Computed values

1. Na₄AgI₅(11-20) slab (space group R-3m), 4.5 Å thin film: hybrid DFT (HSE06) computed VBM–CBM gap 3.88 eV
2. Cd₂HgTe₃ (space group Imm2): hybrid DFT (HSE06) computed VBM–CBM gap 0.94 eV
3. TiFePt₂ (space group I4/mmm): PBEsol+DMFT computed VBM–CBM gap 0.00 eV
4. MgVO₃(010) slab (space group Cmcm), 10.1 Å thin film: r2SCAN+rVV10 computed VBM–CBM gap 1.58 eV